Calculations on BaZnCdGa2 intermetallic in Imm2 (using the BaZnInGa2 cell parameters) with GGA-PBEsol yield an elastic Debye temperature of 246.8 K.